First-principles data

Formula  Symmetry  Case  Theory  Quadrupole coupling eQVzz/h of ¹¹⁵In [MHz]  Net spin on the atom (in its Voronoi cell) [electrons]
monoclinic GaInO4Zn  No. 10  indium–oxygen divacancy, Ga and Zn ordered in rows, charge 0, spin 1/2, on the In site with 6 O at a mean 2.19 Å and the O site with 3 In and 1 Zn at a mean 2.12 Å, about Cs symmetry, nucleus: In with 6 O at 2.09 to 2.26 Å, 2.22 Å from the atom with the most spin, mean of 2 alike  r2SCAN on HSE06 geometries  141  -0.006